DFT results

## bare Co(0001), isopropoxodimethylaluminium adsorbed, 0.84 nm² cell
transition-state theory on r²SCAN+rVV10 results
Arrhenius activation energy for molecular desorption (250 °C): 1.83 eV
log10 of the attempt frequency for molecular desorption in s⁻¹ at 250 °C: 18.4
log10 k_des (k_des in s⁻¹) for desorption of the intact molecule at 150 °C: -3.4
log10 k_des (k_des in s⁻¹) for desorption of the intact molecule at 250 °C: 0.8
log10 k_des (k_des in s⁻¹) for desorption of the intact molecule at 350 °C: 3.6
log10 k_des (k_des in s⁻¹) for desorption of the intact molecule at 450 °C: 5.6

## amorphous Si3N4 with 4.3 NH2 and 4.3 NH per nm², HfCl4 adsorbed on a full inhibitor layer of HCOOH (bound by HCOOH + NH2* → CHO2* + NH3; 4.3 per nm²), less one molecule per cell,, 1.16 nm² cell
transition-state theory on optB88-vdW//r²SCAN+rVV10 results
remark: not checked against measurements; one patch of a glass that a learned potential made; the slab has a lower form; with estimated vibrations
Arrhenius activation energy for molecular desorption (250 °C): 1.54 eV
log10 k_des (k_des in s⁻¹) for desorption of the intact molecule at 150 °C: -0.4
log10 k_des (k_des in s⁻¹) for desorption of the intact molecule at 250 °C: 3.1
log10 k_des (k_des in s⁻¹) for desorption of the intact molecule at 350 °C: 5.4

## bare Mo(110) surface, diethyl sulfide adsorbed, lateral cell area: 1.12 nm²
transition-state theory on optB88-vdW//r²SCAN+rVV10 results
remark: not checked against measurements
Arrhenius activation energy for molecular desorption (250 °C): 2.02 eV
log10 k_des (k_des in s⁻¹) for desorption of the intact molecule at 150 °C: -6.9
log10 k_des (k_des in s⁻¹) for desorption of the intact molecule at 250 °C: -2.3
log10 k_des (k_des in s⁻¹) for desorption of the intact molecule at 350 °C: 0.8
log10 k_des (k_des in s⁻¹) for desorption of the intact molecule at 450 °C: 3.1

## amorphous SiO₂ surface with an OH density of 4.1 nm⁻², MoO2Cl2 adsorbed on a full inhibitor layer of HCOOH (bound by HCOOH + OH* → CHO2* + H2O; 4.1 per nm²), less one molecule per cell,, lateral cell area: 1.45 nm²
transition-state theory on rev-vdW-DF2//r²SCAN+rVV10 results
remark: not checked against measurements; one patch of a glass that a learned potential made; the slab has a lower form; with estimated vibrations
Arrhenius activation energy for molecular desorption (400 °C): 0.84 eV
log10 k_des (k_des in s⁻¹) for desorption of the intact molecule at 250 °C: 9.8
log10 k_des (k_des in s⁻¹) for desorption of the intact molecule at 400 °C: 11.7
log10 k_des (k_des in s⁻¹) for desorption of the intact molecule at 550 °C: 12.8

## amorphous HfO2 with 6.7 OH per nm², GeH4 adsorbed, 1.19 nm² cell
transition-state theory on r²SCAN+rVV10 results
remark: not checked against measurements; one patch of a glass that a learned potential made
Arrhenius activation energy for molecular desorption (250 °C): 0.30 eV
log10 of the attempt frequency for molecular desorption in s⁻¹ at 250 °C: 14.0
log10 k_des (k_des in s⁻¹) for desorption of the intact molecule at 150 °C: 10.4
log10 k_des (k_des in s⁻¹) for desorption of the intact molecule at 250 °C: 11.1
log10 k_des (k_des in s⁻¹) for desorption of the intact molecule at 350 °C: 11.5
log10 k_des (k_des in s⁻¹) for desorption of the intact molecule at 450 °C: 11.8

## bare Ru(0001), tricarbonyl(1,3-cyclohexadiene)ruthenium adsorbed on a full inhibitor layer of (dimethylamino)trimethylsilane (bound by SiMe3(NMe2) → SiC5H14N* + ½ H2; 1.9 per nm²), less one molecule per cell,, 1.57 nm² cell
transition-state theory on optB88-vdW//r²SCAN+rVV10 results
remark: not checked against measurements; the inhibitors move aside, over an unknown barrier; with estimated vibrations
Arrhenius activation energy for molecular desorption (250 °C): 3.40 eV
log10 k_des (k_des in s⁻¹) for desorption of the intact molecule at 150 °C: -19.6
log10 k_des (k_des in s⁻¹) for desorption of the intact molecule at 250 °C: -11.8
log10 k_des (k_des in s⁻¹) for desorption of the intact molecule at 350 °C: -6.6

## amorphous Al₂O₃ surface with an OH density of 7.2 nm⁻², Mo(CO)6 adsorbed on a full inhibitor layer of isopropanol (bound by iPrOH + OH* → C3H7O* + H2O; 3.6 per nm²), lateral cell area: 1.11 nm²
transition-state theory on ωB97M-V//r²SCAN+rVV10 results
remark: not checked against measurements; one patch of a glass that a learned potential made; the slab has a lower form; with estimated vibrations
Arrhenius activation energy for molecular desorption (250 °C): 0.47 eV
log10 k_des (k_des in s⁻¹) for desorption of the intact molecule at 150 °C: 10.8
log10 k_des (k_des in s⁻¹) for desorption of the intact molecule at 250 °C: 11.9
log10 k_des (k_des in s⁻¹) for desorption of the intact molecule at 350 °C: 12.6

## bare Pt(111) surface, dichlorobis(cyclopentadienyl)hafnium adsorbed, lateral cell area: 1.07 nm²
transition-state theory on r²SCAN+rVV10 results
remark: a lower, reacted state exists; its electronic state is in doubt
Arrhenius activation energy for molecular desorption (250 °C): 1.57 eV
log10 of the attempt frequency for molecular desorption in s⁻¹ at 250 °C: 18.1
log10 k_des (k_des in s⁻¹) for desorption of the intact molecule at 150 °C: -0.7
log10 k_des (k_des in s⁻¹) for desorption of the intact molecule at 250 °C: 2.9
log10 k_des (k_des in s⁻¹) for desorption of the intact molecule at 350 °C: 5.3
log10 k_des (k_des in s⁻¹) for desorption of the intact molecule at 450 °C: 7.1